First-principles data

OH-terminated amorphous SiO2 (4.1 OH/nm²), reaction O-H* + O-PCl2* → (O)2PCl* + HCl (later ligand exchange; following O-H* + PCl3 → O-PCl2* + HCl; the grafted P is bonded to one O of the surface), 1.45 nm² surface cell; transition-state theory on ωB97M-V//r2SCAN+rVV10 (remark: r2SCAN+rVV10 missed its lab check on barriers; one patch of a glass that a learned potential made); log10 of k in 1/s for the activated step at a temperature of 100 °C -6.3; log10 of k in 1/s for the activated step at a temperature of 200 °C -2.4; log10 of k in 1/s for the activated step at a temperature of 300 °C 0.1; log10 of k in 1/s for the activated step at a temperature of 400 °C 1.9